DFT results

At the r2SCAN+rVV10 level, Ba4SnTe5 [I4, #79] shows a band centre from the valence band top (filled shells, Te 5s) of -9.60 eV, an electrons per atom (filled shells, Te 5p) of 5.2 and a band centre from the valence band top (filled shells, Te 5p) of -1.17 eV.

According to r²SCAN, La4N2BrCl [P-6m2, #187] has a permittivity at 633 nm (ε1) of -6.6 and a permittivity at 633 nm (ε2) of 7.5.

At the r2SCAN+rVV10 shifted to the HSE06 gap level, C9H6N3O7Tb [P-1, #2] shows a refractive index at long wavelengths of 1.81, an electronic permittivity of 3.26, a refractive index at 589 nm of 1.87, a birefringence at long wavelengths of 0.334, a birefringence at 589 nm of 0.392 and a Abbe number of 16.

According to r²SCAN, the 99Ru Mössbauer resonance in MgNbRuIn [F-43m, #216] has an isomer shift against Ru metal (Ru) of -0.26 mm/s and a quadrupole coupling (Ru) of 0.00 mm/s.

At the r2SCAN+U level, CuSeO3 [P-1] shows an electrons per atom (filled shells, Cu 3d) of 9.2, a band centre from the valence band top (filled shells, Cu 3d) of -3.48 eV, an electrons per atom (filled shells, Se 4p) of 2.1, a band centre from the valence band top (filled shells, Se 4p) of -5.06 eV, an electrons per atom (filled shells, O 2p) of 5.0 and a band centre from the valence band top (filled shells, O 2p) of -3.23 eV.

At the r2SCAN+rVV10 level, calcium amidoborane [C2, #5] shows a bulk over shear modulus of 2.35, a longitudinal sound speed of 4.95 km/s, a transverse sound speed of 2.58 km/s, a mean sound speed of 2.89 km/s, a Debye temperature of 430 K and a minimum lattice thermal conductivity of 1.4 W/(m K).

According to r2SCAN+rVV10, C18H17ClFNOS [P21, #4] has an electrons per atom (filled shells, F 2p) of 5.2 and a band centre from the valence band top (filled shells, F 2p) of -6.76 eV.

According to r²SCAN, Co6RhIr [P-6m2, #187] has a states at Fermi level with spin-orbit coupling of 0.74 per eV per atom and a cohesive energy with spin-orbit coupling of 4.92 eV/atom.

At the r²SCAN level, CaLaRh5As2 [P4/mmm, #123] shows a nearest neighbours (Rh–As) of 2.36 Å, a nearest neighbours (La–Rh) of 2.97 Å and a nearest neighbours (Ca–Rh) of 3.20 Å.

According to r²SCAN, CaMg2RuH8 [P-3m1, #164] has a hole mass (in the ab plane) of 0.76 m_e.

At the r²SCAN level, BaCuGe2 [R-3m, #166] shows an absorption of a small sphere in water (400 to 700 nm) of 14 μm²/μm³ and an absorption of a small sphere in water (700 to 1350 nm) of 5.5 μm²/μm³.

According to r2SCAN+rVV10, C4HClN2S2 [P21/c, #14] has an energy above hull of 377 meV/atom, a cohesive energy of 4.80 eV/atom and a density of 1.84 g/cm³.

According to r2SCAN with spin–orbit coupling, C21H14O5 [P-1] has a valence spin splitting of 0.00 meV, a valence spin splitting coefficient α of 0.00 eV Å, a conduction spin splitting of 0.00 meV and a conduction spin splitting coefficient α of 0.00 eV Å.

According to r2SCAN+rVV10, La6MnSb2 [P-62m, #189] has a site moments (Mn) of -4.05 μB.

At the r²SCAN level, the 193Ir Mössbauer resonance in Co3Ir [Pm-3m, #221] shows an isomer shift against Ir metal (Ir) of 0.67 mm/s and a quadrupole splitting (Ir) of 0.00 mm/s.

At the r2SCAN+U level, SrFeTeO6 [C2, #5] shows an energy above hull of 17 meV/atom, a density of 4.93 g/cm³ and a formation energy with spin-orbit coupling of -1.822 eV/atom.

At the r²SCAN level, BaCaPt4 [F-43m, #216] shows a states at Fermi level with spin-orbit coupling of 0.71 per eV per atom.

According to r2SCAN shifted to the HSE06 gap, Rb2HgO2 [I4/mmm] has an onset of direct absorption at 1 per μm of 4.15 eV, a calculated onset above band gap of 0.63 eV, an onset of direct absorption at 10 per μm of 4.25 eV, a direct absorption at 589 nm of 0.00 per μm and an efficiency of an ideal solar cell 0.5 μm thick by direct absorption of 0.0 %.

At the r2SCAN+rVV10 level, La4IrPtI2 [P2/m, #10] shows an electrons per atom (filled shells, La 5d) of 2.1, a band centre from the Fermi level (filled shells, La 5d) of -2.68 eV, an electrons per atom (filled shells, La 4f) of 0.2, a band centre from the Fermi level (filled shells, La 4f) of -2.71 eV, an electrons per atom (filled shells, Ir 5d) of 7.9 and a band centre from the Fermi level (filled shells, Ir 5d) of -2.96 eV.

According to r2SCAN+rVV10, In2TaF8 [P-1, #2] has a resistivity times mean free path along worst axis of 444 ×10⁻¹⁶ Ω m².

At the r²SCAN level, Ti2V5Mo2 [C2/m, #12] shows a resistivity times mean free path along worst axis of 21.8 ×10⁻¹⁶ Ω m².

According to r²SCAN, La2NiPt3Sn4 [P-4m2, #115] has a volume of 22.3 Å³/atom.

According to r²SCAN, InGa2Ge [R-3m, #166] has a reflectance (450 nm) of 86 %, a reflectance (550 nm) of 83 %, a reflectance (633 nm) of 79 % and a reflectance (650 nm) of 79 %.

At the r²SCAN level, HoIr2 [Fd-3m, #227] shows a shear modulus of 94.1 GPa, a Young's modulus of 247 GPa, a Poisson ratio of 0.31, a density of 17.3 g/cm³, a hydrostatic bulk modulus of 219 GPa and a universal anisotropy index of 0.23.